Crystal & Theory & Valence band offset (ZrO2 relative to Ag2BaSnSe4) [eV] & Conduction band offset (ZrO2 relative to Ag2BaSnSe4) [eV] \\
\hline
polar orthorhombic ZrO2(100)/orthorhombic Ag2BaSnSe4(001) interface & r2SCAN+rVV10 with HSE06 band edges & -3.40 & 1.23 \\